Calculated properties

We ran r2SCAN on Pt in solid solution in tantalum monocarbide [No. 225] (chemical potentials bounded by the elemental phases or spontaneous vacancy formation, competing compounds not considered) (remark: this method missed its lab check) and found that its Q (V_C mechanism, equilibrium, Ta-rich, from the most stable site) is 3.30 eV and its C-rich equilibrium activation enthalpy of diffusion via V_C, with its most stable site as the zero of energy is 4.15 eV.